Computed values

crystal & space group & case & functional & isotropic ¹⁷O hyperfine coupling a [MHz] & axial ¹⁷O hyperfine coupling b (A∥ = a + 2b) [MHz] & quadrupole coupling eQVzz/h of ¹⁷O [MHz] & net spin on the atom (in its Voronoi cell) [electrons] \\
\hline
monoclinic hafnium(IV) oxide & No. 14 & Va$_\text{O}$-W$_\text{Hf}$ associate, charge 0, spin 1, on the O site with 4 Hf at a mean 2.20 Å, about C1 symmetry, nucleus: O with 1 W at 2.16 Å and 3 Hf at 2.17 to 2.20 Å, 2.16 Å from the atom with the most spin & PBEsol on HSE06 geometries & 1.71 & 2.23 & -1.93 & 0.068 \\